DFT results

r²SCAN+SOC predicts that the (110) surface of platinum gallium germanide PtGaGe in F-43m, #216 (thickness t = 10.5 Å) (remark: doubtful) has a density of states within about 0.2 eV of the Fermi level of 0.365 states/eV per atom.
HSE12s gives the (010) surface of yttrium tungsten nitride YWN3 in C2/m, #12 (thickness t = 5.3 Å) an ionization potential of 5.75 eV.
PBEsol gives Zn2Sn2PBiSb2 in C2, #5 a density of states within about 0.4 eV of the Fermi level of 0.077 states/eV per atom and an energy of mixing from Zn2Sn2PSb3 and Zn2Sn2PBi3 in the C2 structure of -2.315 meV/atom.
HSE06 predicts that a boron atom occupying a gallium lattice site (B_Ga) in indium gallium aluminum antimonide In3Ga2AlSb6 in P-4m2, #115 (1 in every 4 substituted) has a theoretical widest gap near the Fermi level of 0.467 eV and a theoretical gap between filled and empty levels of 0.467 eV.
MS1 gives Ti2CuAl3 intermetallic in P63/mmc, #194 (remark: doubtful: it includes the strain energy of another functional's geometry) a formation energy of -0.42 eV per atom.
optB88-vdW predicts that the (11-20) surface of palladium telluride Pd2Te3 in R-3m, #166 (thickness t = 4.0 Å) has a density of states within about 0.2 eV of the Fermi level of 0.393 states/eV per atom.
HSE06 gives a hafnium atom occupying a calcium lattice site (Hf_Ca) in calcium yttrium indium nitride CaY2InN in P4/mmm, #123 (Hf doping level: 25%) a density of states within about 0.4 eV of the Fermi level of 0.272 states/eV per atom.
r2SCAN gives a lead atom occupying a gallium lattice site (Pb_Ga) in yttrium gallium aluminum nitride YGaAl2N4 in Pm, #6 (1 in every 4 substituted) a substitution energy of 3.91 eV.
PBEsol gives the (100) surface of Ca2Ag intermetallic in I4/mcm, #140 (thickness t = 14.8 Å) a surface energy of 0.71 J/m².
MACE-MPA-0 (machine-learned potential) predicts that AgZn2Ga intermetallic in R3m, #160 has a formation energy of -0.01 eV per atom.
LAK gives Hf substituting for Mo in TaWMo2Se8 in P-6m2 (1 in 6) a density of states within about 0.4 eV of the Fermi level of 0.318 states/eV per atom.
OFR2 predicts that Fe substituting for Mn in Mn2B in I4/mcm (1 in 16) (remark: doubtful) has a density of states within about 0.4 eV of the Fermi level of 0.714 states/eV per atom, a spin polarisation near the Fermi level of -5.90 %, a net spin moment of the cell of 0.377 μB and a largest spin moment on one atom of 1.723 μB.